{"formula": "an N vacancy near the interface of Al2SiO5 on GaN(0001)", "case": "4.1 Å into the GaN from interface 1, the Ga face, (0001), of GaN against Al2SiO5, at a site bonded to 4 Ga", "xc": "HSE06", "remark": "one site in one model", "total spin magnetisation in charge state 0 [μ_B]": 1, "shortest Ga–Ga internuclear distance across the vacancy with defect charge q = 0 [Å]": 2.93, "largest Hirshfeld atomic magnetic moment, on Ga, in charge state 0 [μ_B]": 0.18}
{"formula": "m-ZrO2", "case": "Si(Zr)–O(i), charge +1, spin 1/2, about C1 symmetry, nucleus: Zr with 8 O at 2.04 to 2.71 Å, 2.71 Å from the atom with the most spin", "xc": "PBEsol on HSE06 geometries", "⁹¹Zr quadrupole coupling constant CQ [MHz]": -57.2, "local spin population from Voronoi analysis [electrons]": 0.000}
{"formula": "hydroxylated α-cristobalite SiO2(101) (single silanols, 4.9 OH/nm²)", "case": "C atom (in C9H17N2O3Ti; bonded to 3 H and N; one of 4 alike) of the adsorbed product of the step O-Ti(C5H5)(NMe2)2* + O3 → O-Ti(NMe2)2(C5H5O3)* (earlier: TiCp(NMe2)3 binds at O-H and loses NMe2 as HNMe2), adsorption density 0.61 nm⁻²", "xc": "PBEsol ΔSCF on r²SCAN+rVV10 geometries", "remark": "its lab check passed, but had no case like this; the product may have lower forms", "C 1s core-level binding energy (CLBE, from the surface's pre-adsorption vacuum level, aligned to one measured peak) [eV]": 291.22}
{"formula": "silicon dangling bond with two silicon back bonds and one oxygen back bond near the interface of lanthanum-doped HfO2 on SiO2/Si(001)", "case": "0.5 Å into the Si from interface 1, the upper (001) face of Si against SiO2, total charge +1, reaction: Si-H → bare Si + H in a nearby bond", "xc": "HISS", "remark": "one path at one site in one model; the same calculation in HSE06 missed its lab check", "activation energy for the reverse reaction, Ea,r [eV]": 0.68}